Within RPBE on r2SCAN geometries, Pd-for-Cu substitution in amorphous Cu50Ta50 (averaged over sites) (remark: not checked against measurements; a learned potential made the glass; only 2 sites gave a value; sites were chosen for an easy hop of the host's atom) is found to have a defect-pair binding energy with a neighbouring V_Cu (positive: attractive, negative: repulsive) of 0.04 eV and an activation barrier for a jump into an adjacent vacant Cu site of 0.54 eV.
Ti-for-Cu substitution in amorphous Cu50Ta50 (averaged over sites) was studied in RPBE on r2SCAN geometries (remark: not checked against measurements; a learned potential made the glass; only 1 site gave a value; sites were chosen for an easy hop of the host's atom), where its defect-pair binding energy with a neighbouring V_Cu (positive: attractive, negative: repulsive) equals -0.16 eV.
Zn-for-Cu substitution in amorphous Cu50Zr50 (averaged over sites) was studied in PBEsol on r2SCAN geometries (remark: not checked against measurements; a learned potential made the glass; only 1 site gave a value; sites were chosen for an easy hop of the host's atom), where its defect-pair binding energy with a neighbouring V_Cu (positive: attractive, negative: repulsive) equals -0.01 eV.